DFT results

CrF6KSr in P-31c; HSE; largest absolute integrated magnetization in any Cr atomic sphere: 2.44 μ_B
MoNaO6Te in P-31c; HSE; largest absolute integrated magnetization in any Mo atomic sphere: 0.49 μ_B
CsNaRhCl6 in P312; HSE; largest absolute integrated magnetization in any Rh atomic sphere: 0.68 μ_B
Sr3Mn2O7 in I4/mmm; HSE; largest absolute integrated magnetization in any Mn atomic sphere: 2.57 μ_B
B2BaO6V in R-3; HSE; largest absolute integrated magnetization in any V atomic sphere: 0.82 μ_B
K4O12Ta3U in Im-3m; HSE; largest absolute integrated magnetization in any U atomic sphere: 0.87 μ_B
MnO21P6Ta2 in P21/c; HSE; largest absolute integrated magnetization in any Mn atomic sphere: 4.26 μ_B
Mn2InO5 in Pbam; HSE; largest absolute integrated magnetization in any Mn atomic sphere: 3.27 μ_B
Magnéli phase O17V9; HSE; largest absolute integrated magnetization in any V atomic sphere: 1.42 μ_B
AsNiO2 in R-3m; HSE; largest absolute integrated magnetization in any Ni atomic sphere: 1.65 μ_B
Ba2O4Y in I4/mmm; HSE; largest absolute integrated magnetization in any O atomic sphere: 0.44 μ_B
Ni3O14P4Pb in P21/c; HSE; largest absolute integrated magnetization in any Ni atomic sphere: 1.75 μ_B
CrAsO4 in Cmcm; HSE; largest absolute integrated magnetization in any Cr atomic sphere: 2.43 μ_B
Rb2CaCuBr6 in P4/mmm; HSE; largest absolute integrated magnetization in any Cu atomic sphere: 0.59 μ_B
Mn5O24P6V in P1; HSE; largest absolute integrated magnetization in any Mn atomic sphere: 4.24 μ_B; largest absolute integrated magnetization in any V atomic sphere: 0.80 μ_B
manganese fluosilicate (MnSiF6) in R-3; HSE; largest absolute integrated magnetization in any Mn atomic sphere: 4.31 μ_B